Calculations on a (001)-oriented surface of monoclinic LaBrI2 [P2_1/m, monoclinic] (film 7.5 angstroms in thickness) with SOGGA yield an electron affinity χ of 3.79 eV.